Calculations on gaseous Cu(CO)2⁺ (singlet, cation of: dicarbonylcopper) with ωB97X-D3(BJ) yield a Hirshfeld partial charge on copper of 0.58 e and a net Hirshfeld charge of each carbonyl (CO) ligand of 0.21 e. With ωB97X-D3(BJ), we obtain for gaseous CuBr2⁺ (triplet, cation of: copper dibromide) (remark: a ground state's spin is unsure) a Hirshfeld partial charge on copper of 0.48 e, a charge on each bromine atom by Hirshfeld partitioning of 0.26 e, a Cu Hirshfeld spin population of 0.27 and a Hirshfeld spin population on each Br atom of 0.86. With ωB97X-D3(BJ), we obtain for gaseous Cu(acac)(PH3)⁺ (doublet, cation of: (acetylacetonato)(phosphine)copper) a Hirshfeld partial charge on copper of 0.64 e, a Hirshfeld charge on the acac ligand of 0.00 e, a total Hirshfeld charge q of the PH3 moiety of 0.36 e, a Cu Hirshfeld spin population of 0.61, a Hirshfeld spin population on the acetylacetonato ligand of 0.36 and an integrated Hirshfeld spin density on the phosphine ligand of 0.03. Calculations on gaseous Cu(NMe2)2⁺ (singlet, cation of: bis(dimethylamido)copper) with ωB97X-D3(BJ) (remark: a ground state's spin is unsure) yield a Hirshfeld partial charge on copper of 0.44 e and a Hirshfeld charge on each NMe2 ligand of 0.28 e. With ωB97X-D3(BJ), we obtain for gaseous CuClBr⁻ (singlet, anion of: bromochlorocopper) a Hirshfeld partial charge on copper of 0.10 e, a Hirshfeld partial charge on chlorine of -0.55 e and a Hirshfeld partial charge on bromine of -0.55 e. Calculations on gaseous Cu(CO)⁻ (singlet, in loosely held pieces, anion of: carbonylcopper) with ωB97X-D3(BJ) (remark: a ground state's spin is unsure) yield a Hirshfeld partial charge on copper of -0.89 e. Calculations on gaseous CuEt (name: ethylcopper) with ωB97X-D3(BJ) yield a Hirshfeld partial charge on copper of 0.27 e and a Hirshfeld charge on the ethyl group of -0.27 e. With ωB97X-D3(BJ), we obtain for gaseous Cu(acac)(PF3) (name: (acetylacetonato)(trifluorophosphine)copper) a Hirshfeld partial charge on copper of 0.37 e, a Hirshfeld charge on the acac ligand of -0.41 e and a Hirshfeld charge q(PF₃) of 0.04 e.